DFT results

Q: What does SOGGA11 give for Se$_3$Sr$_8$Te$_3$ (C2/m, No. 12) (remark: doubtful: it includes the strain energy of another functional's geometry)?
A: The energy of mixing from Sr4Te3 and Sr4Se3 in the R-3m structure is 19.99 meV/atom.